First-principles data

Cs2TlSrBr5 in C2 by r2SCAN => volume 42.1 Å³ per atom
F8FeV in No. 12 by r2SCAN+rVV10 => volume 14.4 Å³ per atom
CF3I in No. 64 by r2SCAN+rVV10 => volume 19.6 Å³ per atom
Cs3LaI6 in P42/m by r2SCAN+rVV10 => volume 48.0 Å³ per atom